Si31.6Y6.9O37.5N24 glass by r²SCAN+rVV10 (remark: a learned potential made the glass) -> electronic dielectric constant 3.21, εs 8.35
B-C-N glass (33 at.% C and 12 at.% N, balance B, ρ = 3.109 g/cm³) by r²SCAN+rVV10 (remark: a learned potential made the glass; the glass is under strong stress) -> electronic dielectric constant 12.4, εs 18.1
La-Hf-Pb-Te-O glass (cation ratio La:Hf:Pb:Te = 59:31:5:5) by r²SCAN+rVV10 (remark: a learned potential made the glass) -> electronic dielectric constant 4.29, εs 24.1
Hf-Sc-O glass (cation ratio Hf:Sc = 65:35) by r²SCAN+rVV10 (remark: a learned potential made the glass) -> electronic dielectric constant 4.30, εs 19.2
amorphous Si77B23 oxynitride with 77% N by r²SCAN+rVV10 (remark: a learned potential made the glass) -> electronic dielectric constant 3.59, εs 7.17
Si-Mg-O glass (cation ratio Si:Mg = 60:40) by r²SCAN+rVV10 (remark: a learned potential made the glass) -> electronic dielectric constant 2.48, εs 6.39
Zr-Ta-Nb-Ti-O glass (cation ratio Zr:Ta:Nb:Ti = 55:31:7:7) by r²SCAN+rVV10 (remark: a learned potential made the glass) -> electronic dielectric constant 4.66, εs 22.4
Si-Ca-O glass (cation ratio Si:Ca = 68:32) by r²SCAN+rVV10 (remark: a learned potential made the glass) -> electronic dielectric constant 2.49, εs 6.57
amorphous Al95Ta5 oxide by r²SCAN+rVV10 (remark: a learned potential made the glass) -> electronic dielectric constant 2.91, εs 8.75
In-Si-Ge-O glass (cation ratio In:Si:Ge = 77:17:6) by r²SCAN+rVV10 (remark: a learned potential made the glass) -> electronic dielectric constant 3.95, εs 14.0
Se-Ge-Te glass (33 at.% Ge and 8 at.% Te, balance Se) by r²SCAN+rVV10 (remark: a learned potential made the glass) -> electronic dielectric constant 7.07, εs 11.4
Al-Nb-O glass (cation ratio Al:Nb = 84:16) by r²SCAN+rVV10 (remark: a learned potential made the glass) -> electronic dielectric constant 3.29, εs 11.6
amorphous Sn62In38 oxide by r²SCAN+rVV10 (remark: a learned potential made the glass) -> electronic dielectric constant 4.42, εs 16.2
Te-Ge-Si-Se glass (29 at.% Ge, 21 at.% Si and 8 at.% Se, balance Te) by r²SCAN+rVV10 (remark: a learned potential made the glass) -> electronic dielectric constant 12.7, εs 18.5
Si25La10.5Al1.9O50.7N11.9 glass by r²SCAN+rVV10 (remark: a learned potential made the glass) -> electronic dielectric constant 3.14, εs 10.7
amorphous Si36Ge24Te40 by r²SCAN+rVV10 (remark: a learned potential made the glass) -> electronic dielectric constant 14.2, εs 17.6
amorphous Zr28Hf27La23Ti22 oxide by r²SCAN+rVV10 (remark: a learned potential made the glass) -> electronic dielectric constant 4.58, εs 23.4
Zr-Ta-O glass (cation ratio Zr:Ta = 71:29) by r²SCAN+rVV10 (remark: a learned potential made the glass) -> electronic dielectric constant 4.63, εs 22.4
amorphous Si73Y11Al10Mg6 oxynitride with 20% N by r²SCAN+rVV10 (remark: a learned potential made the glass) -> electronic dielectric constant 2.86, εs 7.39
amorphous Sb39Te61 by r²SCAN+rVV10 (remark: a learned potential made the glass) -> electronic dielectric constant 21.1, εs 66.7
Si-B-Ge-O glass (cation ratio Si:B:Ge = 58:24:18) by r²SCAN+rVV10 (remark: a learned potential made the glass; the cells have voids) -> electronic dielectric constant 2.25, εs 4.12
Bi2O3 glass by r²SCAN+rVV10 (remark: a learned potential made the glass) -> electronic dielectric constant 5.19, εs 31.5
Al-B-Si-Ge-O glass (cation ratio Al:B:Si:Ge = 36:25:22:17) by r²SCAN+rVV10 (remark: a learned potential made the glass) -> electronic dielectric constant 2.43, εs 5.54
In-Ge-Sn-O glass (cation ratio In:Ge:Sn = 60:26:14) by r²SCAN+rVV10 (remark: a learned potential made the glass) -> electronic dielectric constant 4.13, εs 14.6
Ti-La-O glass (cation ratio Ti:La = 52:48) by r²SCAN+rVV10 (remark: a learned potential made the glass) -> electronic dielectric constant 4.64, εs 27.3
Hf34.4Ba4.7O36N25 glass by r²SCAN+rVV10 (remark: a learned potential made the glass) -> electronic dielectric constant 5.41, εs 24.0
amorphous Hf72W28 oxide by r²SCAN+rVV10 (remark: a learned potential made the glass) -> electronic dielectric constant 4.05, εs 15.1
Bi-Pb-Zr-O glass (cation ratio Bi:Pb:Zr = 50:36:14) by r²SCAN+rVV10 (remark: a learned potential made the glass; the cells have voids) -> electronic dielectric constant 4.90, εs 25.7
Si25.8Al13.3O39.6N21.3 glass by r²SCAN+rVV10 (remark: a learned potential made the glass) -> electronic dielectric constant 2.99, εs 7.02
Nb-La-O glass (cation ratio Nb:La = 71:29) by r²SCAN+rVV10 (remark: a learned potential made the glass) -> electronic dielectric constant 4.51, εs 23.6
Al-Nb-O glass (cation ratio Al:Nb = 56:44) by r²SCAN+rVV10 (remark: a learned potential made the glass) -> electronic dielectric constant 3.68, εs 13.3
Hf28Y7.4O59.4N5.2 glass by r²SCAN+rVV10 (remark: a learned potential made the glass) -> electronic dielectric constant 4.53, εs 21.8